- dissociation of adsorbed O2 into 2 adsorbed O atoms on Ir(111) at an EtCp coverage of 1.2 nm⁻², 1.61 nm² cell: RPBE//rev-vdW-DF2 (remark: the clean surface's cell may differ in width) coverage-induced shift of the transition-state energy from its clean-surface value, both relative to the gas phase 0.03 eV
- amorphous SiO2 with 4.1 OH per nm², reaction O-H* + HfCp(NMe2)3 → O-Hf(C5H5)(NMe2)2* + HNMe2 (HfCp(NMe2)3 = (cyclopentadienyl)tris(dimethylamido)hafnium) at a full inhibitor layer of (dimethylamino)trimethylsilane (bound by SiMe3(NMe2) + H* → SiC3H9* + C2H7N; 2.8 per nm²), 1.45 nm² cell: HSE06-D3(BJ)//r²SCAN+rVV10 (remark: not checked against measurements; from a constrained structure, not a true saddle; one patch of a glass that a learned potential made; the slab has a lower form) transition-state energy relative to the separated reactants 1.62 eV, activation energy Ea referenced to the adsorbed state 2.30 eV, shift of the transition-state energy by the inhibitor, inhibited less uninhibited surface, each at its best site 3.28 eV
- SiF3–OSiF3 + H3O⁺(aq) (Si–O acid hydrolysis, SiO2 cluster model), 3 further explicit waters, etchant at 1 mol/L, associative path: ωB97M-V/SMD//B3LYP-D4 (remark: this method missed its lab check; the vibrations don't confirm a saddle; probably too high, as the hydronium must stay beside the bond) Gibbs free energy of the first transition state (Si-O bond formation and H transfer) relative to the separated reactants at 25 °C 54.3 kJ/mol
- one F atom replacing one O atom in amorphous In-Ga oxide (In:Ga atomic ratio 1:2): DD-PBE0 (remark: a learned potential made the glass; not checked against measurements) site-to-site spread (1σ) in the reaction energy of filling V_O from ½F2 (empty q = 0, filled q = +1, EF at the CBM) 0.50 eV, site-to-site spread (1σ) in the reaction energy of filling V_O from ½F2 (empty q = +2, filled q = +1, EF at the CBM) 0.68 eV